Computed values

[rev-vdW-DF2] CH₃CH(CH₃)NH adsorbed on the NiSi (010) facet terminated by nickel and silicon (b axis shortest, c axis longest): minimum adsorbate–surface N–Si distance = 1.95 angstrom, C–C bond distance in the adsorbate = 1.52 angstrom, d(C–N) in the adsorbate = 1.50 angstrom
[r²SCAN+rVV10] atomic N adsorbed on amorphous Si3N4 with 4.3 F and 4.3 NH per nm², coverage of 0.86 × 10¹⁴ cm⁻² (remark: one small patch, and a learned potential made the glass; the surface is metastable, as it has a lower form; a bond of the surface opens): shortest N-Si bond length between adsorbate and surface = 1.70 angstrom, nearest adsorbate N–surface N bond distance = 1.32 angstrom
[rev-vdW-DF2] SiH3N(CH3)2 adsorbed on Si-terminated CoSi2(111) precovered with 1.8 PF3 per nm², 1.12 nm² cell: minimum adsorbate–surface N–Si distance = 2.15 angstrom, d(C–N) in the adsorbate = 1.50 angstrom, d(N–Si) in the adsorbate = 1.83 angstrom, longest silicon-hydrogen bond length in the adsorbate = 1.50 angstrom
[rev-vdW-DF2] SiH3N(CH3)2 adsorbed on Si-terminated PtSi(011) (axes b < a < c) precovered with 3.8 CH3 per nm², A = 1.58 nm²: minimum adsorbate–surface N–Si distance = 2.00 angstrom, d(C–N) in the adsorbate = 1.50 angstrom, d(N–Si) in the adsorbate = 1.85 angstrom, longest silicon-hydrogen bond length in the adsorbate = 1.50 angstrom
[rev-vdW-DF2] SiH₃N(CH₃)₂ on Co/Si-terminated CoSi(100) with preadsorbed Cp (1.9 nm⁻²), A = 1.56 nm² (remark: it may split as it lands): minimum adsorbate–surface N–Si distance = 2.00 angstrom, minimum adsorbate–surface Si–Co distance = 2.20 angstrom, nearest-neighbour distance from adsorbate Si to surface Si = 2.79 angstrom, minimum adsorbate–surface H–Co distance = 1.51 angstrom, d(C–N) in the adsorbate = 1.48 angstrom, d(N–Si) in the adsorbate = 1.88 angstrom